Simulation summary

m-hafnia, tungsten–lutetium defect pair (W_Hf–Lu_Hf), charge -1, spin 1, about C1 symmetry, nucleus: Hf with 7 O at 2.00 to 2.28 Å, 3.39 Å from the atom with the most spin by DD-PBE0 on HSE06 geometries -> site spin magnetisation (Voronoi-cell integration) 0.011 electrons
4H-silicon carbide (P63mc), scandium–phosphorus defect pair (Sc_Si–P_Si), 4H polytype, charge +1, spin 1/2, on the quasi-cubic site of Si and the quasi-cubic site of Si, about C1 symmetry, nucleus: C with 4 Si at 1.88 to 1.90 Å, 2.8 Å from the atom with the most spin by r2SCAN on HSE06 geometries -> site spin magnetisation (Voronoi-cell integration) 0.074 electrons